| crystal | space group | method | result |
|---|---|---|---|
| MgAgAu2 | I-4m2 | r²SCAN | imaginary part of the interband dielectric function at 0.5 eV 37; imaginary part of the interband dielectric function at 0.75 eV 26; imaginary part of the interband dielectric function at 1 eV 13; imaginary part of the interband dielectric function at 1.25 eV 11; imaginary part of the interband dielectric function at 1.5 eV 15; imaginary part of the interband dielectric function at 2 eV 4.9 |
| CoRuAl2 | P4/mmm | r²SCAN | imaginary part of the interband dielectric function at 3 eV 9.7; imaginary part of the interband dielectric function at 5 eV 5.8 |
| La3RuPt2 | P4/mmm | r²SCAN | imaginary part of the interband dielectric function at 0.5 eV 53; imaginary part of the interband dielectric function at 0.75 eV 37; imaginary part of the interband dielectric function at 1 eV 28; imaginary part of the interband dielectric function at 1.25 eV 24; imaginary part of the interband dielectric function at 1.5 eV 21; imaginary part of the interband dielectric function at 2 eV 23 |
| CaLaMgZn | P4mm | r²SCAN | imaginary part of the interband dielectric function at 3 eV 6.2; imaginary part of the interband dielectric function at 5 eV 3.3 |
| SrIr4Sn6 | I-42m | r²SCAN | imaginary part of the interband dielectric function at 0.5 eV 16; imaginary part of the interband dielectric function at 0.75 eV 6.6; imaginary part of the interband dielectric function at 1 eV 8.7; imaginary part of the interband dielectric function at 1.25 eV 9.3; imaginary part of the interband dielectric function at 1.5 eV 7.5; imaginary part of the interband dielectric function at 2 eV 10 |
| Mg2Cu | I4/mcm | r²SCAN | imaginary part of the interband dielectric function at 3 eV 4.8; imaginary part of the interband dielectric function at 5 eV 2.1 |
| YAgGa3 | I-4m2 | r²SCAN | imaginary part of the interband dielectric function at 0.5 eV 49; imaginary part of the interband dielectric function at 0.75 eV 30; imaginary part of the interband dielectric function at 1 eV 33; imaginary part of the interband dielectric function at 1.25 eV 30; imaginary part of the interband dielectric function at 1.5 eV 33; imaginary part of the interband dielectric function at 2 eV 20 |
| Ba2La3S6 | C2/m | r²SCAN+rVV10 | imaginary part of the interband dielectric function at 0.5 eV 0.96; imaginary part of the interband dielectric function at 0.75 eV 0.27; imaginary part of the interband dielectric function at 1 eV 0.20; imaginary part of the interband dielectric function at 1.25 eV 0.47; imaginary part of the interband dielectric function at 1.5 eV 0.42; imaginary part of the interband dielectric function at 2 eV 0.96 |
| CoNiPt2 | Pmmm | r²SCAN | imaginary part of the interband dielectric function at 3 eV 13; imaginary part of the interband dielectric function at 5 eV 5.6 |
| Ba3Ag4Zn2 | C2/m | r²SCAN | imaginary part of the interband dielectric function at 0.5 eV 53; imaginary part of the interband dielectric function at 0.75 eV 33; imaginary part of the interband dielectric function at 1 eV 29; imaginary part of the interband dielectric function at 1.25 eV 20; imaginary part of the interband dielectric function at 1.5 eV 18; imaginary part of the interband dielectric function at 2 eV 10 |
| SrZnP | Pnma | r²SCAN | imaginary part of the interband dielectric function at 0.5 eV 11; imaginary part of the interband dielectric function at 0.75 eV 9.4; imaginary part of the interband dielectric function at 1 eV 9.6; imaginary part of the interband dielectric function at 1.25 eV 7.5; imaginary part of the interband dielectric function at 1.5 eV 4.8; imaginary part of the interband dielectric function at 2 eV 3.9 |
| LaY3Co | Pm-3m | r²SCAN | imaginary part of the interband dielectric function at 0.5 eV 74; imaginary part of the interband dielectric function at 0.75 eV 38; imaginary part of the interband dielectric function at 1 eV 24; imaginary part of the interband dielectric function at 1.25 eV 18; imaginary part of the interband dielectric function at 1.5 eV 19; imaginary part of the interband dielectric function at 2 eV 19 |
| Sc5Se2 | C2/c | r²SCAN | imaginary part of the interband dielectric function at 3 eV 7.2; imaginary part of the interband dielectric function at 5 eV 6.0 |
| Sr5In6 | P-6m2 | r²SCAN | imaginary part of the interband dielectric function at 0.5 eV 78; imaginary part of the interband dielectric function at 0.75 eV 40; imaginary part of the interband dielectric function at 1 eV 28; imaginary part of the interband dielectric function at 1.25 eV 30; imaginary part of the interband dielectric function at 1.5 eV 23; imaginary part of the interband dielectric function at 2 eV 16 |
| CaScTe2 | R-3m | r²SCAN+rVV10 | imaginary part of the interband dielectric function at 3 eV 5.0; imaginary part of the interband dielectric function at 5 eV 9.1 |
| Sr3Tl5 | Cmcm | r²SCAN | imaginary part of the interband dielectric function at 3 eV 6.1; imaginary part of the interband dielectric function at 5 eV 4.8 |
| Ba6Sb3O2 | I4/mmm | r²SCAN+rVV10 | imaginary part of the interband dielectric function at 0.5 eV 14; imaginary part of the interband dielectric function at 0.75 eV 4.0; imaginary part of the interband dielectric function at 1 eV 1.7; imaginary part of the interband dielectric function at 1.25 eV 0.79; imaginary part of the interband dielectric function at 1.5 eV 0.07; imaginary part of the interband dielectric function at 2 eV 1.7 |
| NbFe4Pd | F-43m | r²SCAN | imaginary part of the interband dielectric function at 3 eV 17; imaginary part of the interband dielectric function at 5 eV 9.4 |
| Y8As4P3S | R-3m | r²SCAN | imaginary part of the interband dielectric function at 0.5 eV 0.82; imaginary part of the interband dielectric function at 0.75 eV 0.25; imaginary part of the interband dielectric function at 1 eV 0.21; imaginary part of the interband dielectric function at 1.25 eV 0.75; imaginary part of the interband dielectric function at 1.5 eV 4.3; imaginary part of the interband dielectric function at 2 eV 8.9 |
| Ba2InSn7 | P-4m2 | r²SCAN | imaginary part of the interband dielectric function at 3 eV 13; imaginary part of the interband dielectric function at 5 eV 5.2 |
| PrCo2Ge2 | I4/mmm | r²SCAN | imaginary part of the interband dielectric function at 0.5 eV 51; imaginary part of the interband dielectric function at 0.75 eV 30; imaginary part of the interband dielectric function at 1 eV 20; imaginary part of the interband dielectric function at 1.25 eV 16; imaginary part of the interband dielectric function at 1.5 eV 14; imaginary part of the interband dielectric function at 2 eV 13 |
| Ru2ZnP | Cmcm | r²SCAN | imaginary part of the interband dielectric function at 3 eV 16; imaginary part of the interband dielectric function at 5 eV 8.2 |
| FeZn13 | C2/m | r²SCAN | imaginary part of the interband dielectric function at 0.5 eV 59; imaginary part of the interband dielectric function at 0.75 eV 50; imaginary part of the interband dielectric function at 1 eV 48; imaginary part of the interband dielectric function at 1.25 eV 47; imaginary part of the interband dielectric function at 1.5 eV 44; imaginary part of the interband dielectric function at 2 eV 43 |
| Ti4ZnSbN2 | P-6m2 | r²SCAN | imaginary part of the interband dielectric function at 0.5 eV 72; imaginary part of the interband dielectric function at 0.75 eV 50; imaginary part of the interband dielectric function at 1 eV 47; imaginary part of the interband dielectric function at 1.25 eV 35; imaginary part of the interband dielectric function at 1.5 eV 25; imaginary part of the interband dielectric function at 2 eV 21 |